| crystal | symmetry | method | result |
|---|---|---|---|
| Na3Zn4F12 | Im-3, cubic | r2SCAN | partial DOS of Zn 3d states at EF per eV and Zn atom 0.45; partial DOS of F 2p states at EF per eV and F atom 0.25 |
| Ni5Rh4Cu | C2/m, monoclinic | r2SCAN | partial DOS of Ni 3d states at EF per eV and Ni atom 1.09; partial DOS of Rh 4d states at EF per eV and Rh atom 0.97; partial DOS of Cu 3d states at EF per eV and Cu atom 0.30 |
| BaGaN | Pmma | r2SCAN+rVV10 | partial DOS of Ba 5d states at EF per eV and Ba atom 0.12; partial DOS of Ga 4s states at EF per eV and Ga atom 0.021; partial DOS of Ga 4p states at EF per eV and Ga atom 0.16; partial DOS of N 2p states at EF per eV and N atom 0.15 |
| La2MnNiSi4 | Amm2 | r2SCAN | partial DOS of La 5d states at EF per eV and La atom 0.38; partial DOS of La 4f states at EF per eV and La atom 0.082; partial DOS of Mn 3d states at EF per eV and Mn atom 0.78; partial DOS of Ni 3d states at EF per eV and Ni atom 0.49; partial DOS of Si 3p states at EF per eV and Si atom 0.19 |
| KAgF5 | C2/m, monoclinic | r2SCAN | partial DOS of Ag 4d states at EF per eV and Ag atom 0.21; partial DOS of F 2p states at EF per eV and F atom 0.058 |
| Pd6Zn5As | Immm, orthorhombic | r2SCAN | partial DOS of Pd 4d states at EF per eV and Pd atom 0.22; partial DOS of Zn 3d states at EF per eV and Zn atom 0.006; partial DOS of As 4s states at EF per eV and As atom 0.11; partial DOS of As 4p states at EF per eV and As atom 0.40 |
| Hf6PdGa2 | P-62m, hexagonal | r2SCAN | partial DOS of Hf 5d states at EF per eV and Hf atom 0.87; partial DOS of Pd 4d states at EF per eV and Pd atom 0.14; partial DOS of Ga 4s states at EF per eV and Ga atom 0.016; partial DOS of Ga 4p states at EF per eV and Ga atom 0.21 |
| SrNiIn | C2/m, monoclinic | r2SCAN | partial DOS of Sr 4d states at EF per eV and Sr atom 0.30; partial DOS of Ni 3d states at EF per eV and Ni atom 0.63; partial DOS of In 5s states at EF per eV and In atom 0.037; partial DOS of In 5p states at EF per eV and In atom 0.49 |